First-principles data

| compound | symmetry | theory | ⟨d_NN⟩ (Hg site, 8-fold coordination) [Å] |
|---|---|---|---|
| CsHgAlP2 | C2/m | r2SCAN | 3.071 |